Calculated properties

- monoclinic ordered Sn<sub>0.5</sub>Ge<sub>0.5</sub>Se (space group #8), neutral V<sub>Se</sub> defect (site 3 of 8), 48-atom supercell: DFT-PBEsol average outward breathing displacement of the defect's nearest neighbours -0.083 Å, largest atomic shift in the host crystal 0.316 Å
- tetragonal Rb<sub>2</sub>NaNbOF<sub>5</sub> (space group #107), neutral V<sub>Rb</sub> defect, pure-element reservoirs, 30-atom supercell: DFT-r2SCAN defect formation energy 1.2 eV
- orthorhombic WTiO<sub>4</sub> (space group #26), F<sub>O</sub> defect (next to 2 W), 1-in-16 replacement: DFT-PBEsol energy of substitution 1.2 eV
- Y2ScAg (space group P4/mmm): SevenNet-0 (machine-learned potential) (remark: without LO-TO splitting) top zone-centre optical mode 138 cm⁻¹
- hexagonal zinc(II) sulfide, Ta<sub>Zn</sub> defect, 1-in-18 replacement: DFT-HSE06 (remark: doubtful: the moment doesn't fit the electron count, so bands are partly filled on this k-mesh) computed width of the largest electronic gap close to E<sub>F</sub> 1.863 eV, computed energy of the lowest unoccupied state relative to the highest occupied state 0.000 eV, cell spin magnetic moment 2.752 μB, largest single-site spin moment (m<sub>max</sub>) 1.369 μB [experimental value: undoped ZnS (2H, P63mc): band gap 3.91 eV (2 K, gap at Gamma)]
- (11-20)-oriented rhombohedral Sn<sub>2</sub>AsTe surface (space group #166), d<sub>slab</sub> = 6.3 Å: MACE-MPA-0 (machine-learned potential) surface energy 0.4 J/m2
- orthorhombic HfZr<sub>2</sub>N (space group #36): DFT-r2SCAN electronic density of states near the Fermi level (within about 0.2 eV) 0.590 states/eV per atom
- rhombohedral PuO (space group #166): DFT-PBEsol (remark: doubtful) electronic density of states near the Fermi level (within about 0.4 eV) 1.662 states/eV per atom
- orthorhombic Mg<sub>5</sub>Pd<sub>2</sub>Cu (space group #55), Al<sub>Mg</sub> defect (13-fold site), 1-in-20 replacement: SG4 (remark: doubtful: it includes the strain energy of another functional's geometry) energy of substitution -0.5 eV
- monoclinic MgTaVO<sub>6</sub> (space group #8): DD-RSH-CAM computed band-gap energy 5.1 eV
- (0001)-oriented rhombohedral Fe<sub>6</sub>Co surface (space group #166), d<sub>slab</sub> = 17.0 Å: DFT-r2SCAN E<sub>vac</sub> − E<sub>F</sub> 3.9 eV
- monoclinic ordered MoSi<sub>0.5</sub>Ge<sub>1.5</sub> (space group #8): r²SCAN+D3(BJ) electronic density of states near the Fermi level (within about 0.2 eV) 0.115 states/eV per atom
- rhombohedral Au<sub>2</sub>CuSn (space group #160), Pt<sub>Au</sub> defect (10-fold site), 1-in-16 replacement: DFT-HSE06 electronic density of states near the Fermi level (within about 0.4 eV) 0.261 states/eV per atom
- C40 chromium disilicide, Be<sub>Si</sub> defect, 1-in-18 replacement: DFT-PBEsol (remark: doubtful) energy of substitution 0.3 eV
- rhombohedral MgAlGaHfO<sub>6</sub> (space group #146): MACE-MPA-0 (machine-learned potential) elastic stiffness c44 68.66 GPa, highest Γ-point phonon frequency of the simulation cell 669.6 cm⁻¹, enthalpy of mixing ΔH<sub>mix</sub> from the R3 end members MgGa<sub>2</sub>HfO<sub>6</sub> and MgAl<sub>2</sub>HfO<sub>6</sub> 5.857 meV per atom, polycrystalline Poisson's ratio ν (Hill average) 0.289, longitudinal sound speed in the polycrystalline material 6.561 km s⁻¹, isotropic aggregate V<sub>S</sub> 3.572 km s⁻¹
- (10-10)-oriented trigonal Sr<sub>2</sub>CaO<sub>3</sub> surface (space group #164), d<sub>slab</sub> = 6.1 Å: r²SCAN+D4 surface energy 1.7 J/m2
- monoclinic Ni<sub>3</sub>Ge<sub>4</sub> (space group #12): PET-OMat-S (machine-learned potential) cell volume per atom 15 Å³ per atom
- rhombohedral HfWTi<sub>2</sub>C<sub>4</sub> (space group #166), P<sub>C</sub> defect (next to 3 Hf and 3 Ti), 1-in-16 replacement: r²SCAN+SOC energy of substitution 1.2 eV
- rhombohedral Nb<sub>3</sub>Mo<sub>3</sub>AgAl (space group #146), neutral V<sub>Ag</sub> defect, 32-atom supercell: DFT-HSE06 electronic density of states near the Fermi level (within about 0.4 eV) 0.748 states/eV per atom
- orthorhombic ordered CsCl<sub>0.75</sub>Br<sub>0.25</sub> (space group #65), S<sub>Cl</sub> defect (site 2 of 2), 1-in-12 replacement: DFT-PBEsol energy of substitution 3.4 eV
- (101)-oriented tetragonal CuGa<sub>2</sub>Te<sub>4</sub> surface (space group #121), d<sub>slab</sub> = 15.5 Å: DFT-HSE06 electronic density of states near the Fermi level (within about 0.2 eV) 0.461 states/eV per atom
- MgIn2Po4 (space group I-42m), (101) surface, 11.4 Å film: DFT-HSE06 EA 4.2 eV
- monoclinic Mo<sub>2</sub>Sb<sub>3</sub> (space group #12): MACE-MPA-0 (machine-learned potential) (remark: without LO-TO splitting) top zone-centre optical mode 233 cm⁻¹
- orthorhombic ordered Ba<sub>0.75</sub>Ca<sub>0.25</sub>Se (space group #65), Sb<sub>Se</sub> defect (next to 5 Ba and 1 Ca), 1-in-16 replacement: DFT-r2SCAN lattice constant a 9.258 Å, cell parameter along the b axis 13.02 Å, unit-cell parameter c 4.592 Å, mean dopant-site bond length (CN = 6) 3.365 Å, relative variation of the volume per atom 1.488 %
- tetragonal LiIn<sub>5</sub>S<sub>4</sub>Se<sub>4</sub> (space group #111): DFT (LDA) (remark: doubtful: it includes the strain energy of another functional's geometry) heat of formation -0.6 eV per atom
- 1T-hafnium ditelluride (space group #164), Sr<sub>Hf</sub> defect, 1-in-9 replacement: DFT-r2SCAN (remark: doubtful: it includes the strain energy of another functional's geometry) energy of substitution 0.5 eV
- La3InO3 (space group C2/m), neutral C interstitial, 28-atom cell: r²SCAN+D3(BJ)-ATM (remark: doubtful) electronic density of states near the Fermi level (within about 0.4 eV) 0.236 states/eV per atom
- monoclinic Cs<sub>2</sub>NH<sub>5</sub> (space group #8): DFT-HSE06 computed band-gap energy 3.9 eV
- hexagonal Sc<sub>4</sub>CuC<sub>2</sub>Sb (space group #187), neutral V<sub>Sc</sub> defect (site 2 of 2), pure-element reservoirs, 32-atom supercell: DFT-HSE06 (remark: doubtful: it includes the strain energy of another functional's geometry) defect formation energy 3.3 eV
- monoclinic MgGe<sub>2</sub>I<sub>6</sub> (space group #12): rVV10 lowest optical phonon frequency at Γ (imaginary shown as negative) 36.08 cm⁻¹
- CoPS (space group Pmn21), (010) surface, 17.5 Å film: HISS computed band-gap energy 0.0 eV [experimental value: bulk CoPS (pyrite-type derivative, tetragonal): band gap 0.4 eV (298 K)]
- Nd2O2S (space group P-3m1): DFT-PBEsol lattice constant a 3.888 Å, unit-cell parameter c 6.695 Å, ρ 6.679 g/cm³, average nearest-neighbour interatomic distance 2.444 Å, shortest interatomic distance 2.324 Å [experimental value: a = 3.946, c = 6.79 Å (hexagonal), density 6.22 g/cm³]